crystal & system & method & remark & result \\
\hline
the reaction C2H2* → 2 CH* on Si-terminated tetragonal MoSi2(112) & - & rev-vdW-DF2 & not checked against measurements; the surface itself rearranges & reaction energy (each species adsorbed separately) -0.58 eV \\
CH2CN* dissociation into CH2* and CN* on the Ni/Si-terminated NiSi(111) surface & - & r2SCAN+rVV10//rev-vdW-DF2 & not checked against measurements & reaction energy (each species adsorbed separately) 0.53 eV \\
Si(100)-(2×1), with one Cl on each dimer atom & reaction SiH3Cl → SiH3* + Cl* (opening one of the surface's Si-Si bonds), 1.18 nm² cell & optB88-vdW//r2SCAN+rVV10 & not checked against measurements & reaction energy (from the separated reactants to the adsorbed products) 1.43 eV \\
reaction CHCHCH(O)CHCCC* + O* → CCHCH(O)CHCCC* + OH* on the Ru(10-11) surface & - & optB88-vdW//rev-vdW-DF2 & not checked against measurements & reaction energy (each species adsorbed separately) -0.11 eV \\
pristine W(110) & reaction [C4H4S]* + Mo(CO)6 → [C4H4S]Mo(CO)5* + CO at a full inhibitor layer of thiophene (bound by thiophene → C4H4S*; 2.7 per nm²), supercell area of 1.48 nm² & r2SCAN+rVV10 & not checked against measurements; other bonds change too & reaction energy (from the separated reactants to the adsorbed products) -2.33 eV; reaction energy (from the separated reactants to the separated products) 0.45 eV \\
CHOH* → COH* + H* on Mo(111) & - & optB88-vdW//rev-vdW-DF2 & not checked against measurements & reaction energy (each species adsorbed separately) -0.45 eV \\
dissociation of adsorbed Ti(C2H5)(CH3)Cl2 into adsorbed Ti(C2H4)(CH3)Cl2 and an adsorbed H atom on Al-terminated γ-TiAl(110) & - & rev-vdW-DF2 & this method puts whole depositions too far uphill & reaction energy (each species adsorbed separately) 0.07 eV \\
the reaction CHCHCHC* + O* → CCHCHC* + OH* on Ni(111) & - & optB88-vdW//rev-vdW-DF2 & not checked against measurements & reaction energy (each species adsorbed separately) 0.13 eV \\
AlH3* → AlH2* + H* on Rh(111) & - & optB88-vdW//rev-vdW-DF2 & this method puts whole depositions too far uphill; a bond is so stretched that an adsorbate may be little more than its pieces & reaction energy (each species adsorbed separately) -0.04 eV \\
native oxide of molybdenum, modeled as amorphous MoO3 with 4.1 OH per nm² & reaction butanal → C4H7O* + H* (by C-H scission), supercell area of 1.46 nm² & r2SCAN+rVV10 & not checked against measurements; one patch of a glass that a learned potential made & reaction energy (from the separated reactants to the adsorbed products) -0.65 eV \\
reaction Ir(acac)3* → Ir(CH3C(O)CC(CH3)O)(acac)2* + H* on Ir(111) precovered with 23.6 B per nm² & 1.61 nm² cell, acac: acetylacetonate & RPBE//rev-vdW-DF2 & this method puts whole depositions too far uphill; the surface itself rearranges; the layer rearranges into a higher form than its reference, and a lower one may exist; the search may have missed a lower arrangement of the layer & reaction energy (each species adsorbed separately) -1.34 eV \\
the reaction chain-C6* → CCCCC* + C* on Al-terminated Al3Ta(110) & chain-C6: a chain of bare carbon atoms & RPBE//rev-vdW-DF2 & not checked against measurements & reaction energy (each species adsorbed separately) 0.92 eV \\
amorphous HfO2 with 6.7×10¹⁴ OH/cm² & reaction O-[C4H12NSi]* + HfCp(NMe2)3 → O-Hf(C5H5)(NMe2)2* + [C4H12NSi]NMe2 (HfCp(NMe2)3 = (cyclopentadienyl)tris(dimethylamido)hafnium) at a full inhibitor layer of bis(dimethylamino)dimethylsilane (bound by SiMe2(NMe2)2 + H* → SiC4H12N* + C2H7N; 1.7 per nm²), supercell area of 1.19 nm² & r2SCAN+rVV10 & not checked against measurements; one patch of a glass that a learned potential made; other bonds change too & reaction energy (from the separated reactants to the adsorbed products) -0.27 eV; reaction energy (from the separated reactants to the separated products) -0.02 eV \\
amorphous phase of SiO2 & reaction Si-O + HF → Si-F + H-O of one molecule with one Si-O bond, minimum over the sampled bonds of this type & PBE0-D3(BJ) on r2SCAN+rVV10 geometries & the same calculation in r2SCAN+rVV10 missed its lab check on reaction energies; a learned potential made the glass & reaction energy (from the free gas and the empty glass, negative if favourable) -1.07 eV \\
a-Si3N4 slab terminated by NH2 (4.3 nm⁻²) and NH (4.3 nm⁻²) & reaction N-H* + AsH3 → N-AsH2* + H2, supercell area of 1.16 nm² & optB88-vdW//r2SCAN+rVV10 & not checked against measurements; its edge-sharing tetrahedra may be unusually reactive; one patch of a glass that a learned potential made; the slab has a lower form & reaction energy (from the separated reactants to the adsorbed products) 0.13 eV; reaction energy (from the separated reactants to the separated products) 0.26 eV; desorption energy of the gaseous product 0.13 eV \\
pristine Cu(111) & reaction C2H5S* + H2 → EtSH + H* at a full inhibitor layer of ethanethiol (bound by EtSH → C2H5S* + ½ H2; 6.1 per nm²), supercell area of 1.48 nm² & optB88-vdW//r2SCAN+rVV10 & r2SCAN+rVV10 missed its lab check on layers' densities and losses & reaction energy (from the separated reactants to the adsorbed products) 0.48 eV; reaction energy (from the separated reactants to the separated products) 1.14 eV; desorption energy of the gaseous product 0.66 eV \\
pristine Co(0001) & reaction [C2H3O2]* + MoO2Cl2 → Cl* + [C2H3O2]MoO2Cl* at a full inhibitor layer of acetic acid (bound by AcOH → C2H3O2* + ½ H2; 6.8 per nm²), less one molecule per cell,, supercell area of 1.47 nm² & r2SCAN+rVV10 & not checked against measurements & reaction energy (from the separated reactants to the adsorbed products) -1.34 eV \\
(2×1) phase of H-covered Si(001) & reaction H* + H* → H2(g) (recombinative desorption) at facing atoms of two dimer rows (Ge-H and Ge-H), surface supercell of 2.36 nm² & r2SCAN+rVV10 & not checked against measurements & reaction energy (to the separated products) 1.77 eV \\
CH2NH(ads) → CH2N(ads) + H(ads) on TiSi(210) (Si termination, b < c < a setting) & - & optB88-vdW//rev-vdW-DF2 & not checked against measurements & reaction energy (each species adsorbed separately) -0.39 eV \\